r²SCAN gives HfCoP in Pnma, No. 62 a shortest Co–P distance of 2.28 angstrom and a shortest Hf–P distance of 2.63 angstrom.

r2SCAN+rVV10 gives RbS3 in P2_1/c, No. 14 a first-neighbor distance r(S–S) of 2.02 angstrom and a shortest Rb–S distance of 3.23 angstrom.

r2SCAN+rVV10 predicts that 1T-HfTe2 in P-3m1 has a shortest Hf–Te distance of 2.88 angstrom.

r²SCAN predicts that Ga3BN4 in Cm has a shortest B–N distance of 1.59 angstrom and a shortest Ga–N distance of 1.86 angstrom.

r²SCAN predicts that Sr3Mn2WO9 in P-3m1, No. 164 has a shortest W–O distance of 1.91 angstrom, a shortest Mn–O distance of 1.93 angstrom and a shortest Sr–O distance of 2.68 angstrom.

r²SCAN gives Th3P4-type Ce3S4 a shortest Ce–S distance of 2.92 angstrom.

r2SCAN+U gives FeB4O7 in P2_1/m, No. 11 a shortest B–O distance of 1.43 angstrom and a shortest Fe–O distance of 2.07 angstrom.

r²SCAN gives ZrAuGa in P-6m2, No. 187 a shortest Au–Ga distance of 2.56 angstrom, a shortest Zr–Au distance of 2.89 angstrom and a shortest Zr–Ga distance of 2.89 angstrom.

r²SCAN gives Li4LaAg5 in P4/mmm, No. 123 a shortest Li–Ag distance of 2.74 angstrom and a shortest La–Ag distance of 3.29 angstrom.

r²SCAN gives wurtz-stannite AgCd2GaS4 a shortest Ga–S distance of 2.28 angstrom, a shortest Cd–S distance of 2.53 angstrom and a shortest Ag–S distance of 2.56 angstrom.

r2SCAN+rVV10 predicts that Sr3ZnAl in Cmcm, No. 63 has a shortest Sr–Al distance of 3.34 angstrom and a shortest Sr–Zn distance of 3.36 angstrom.

r2SCAN+U predicts that V2SiO4 in Pnma, No. 62 has a shortest Si–O distance of 1.62 angstrom and a shortest V–O distance of 2.13 angstrom.

r2SCAN+rVV10 gives Ag2CO3 in C2/c a shortest C–O distance of 1.28 angstrom and a shortest Ag–O distance of 2.20 angstrom.

r²SCAN predicts that CaGaN in P4/nmm has a shortest Ga–N distance of 1.84 angstrom and a shortest Ca–N distance of 2.41 angstrom.

r2SCAN+U+rVV10 gives CdMn2Br6 in P-31m a shortest Mn–Br distance of 2.70 angstrom and a shortest Cd–Br distance of 2.77 angstrom.

r²SCAN predicts that Li4InAsO6 in C2, No. 5 has a shortest As–O distance of 1.85 angstrom, a shortest Li–O distance of 1.97 angstrom and a shortest In–O distance of 2.15 angstrom.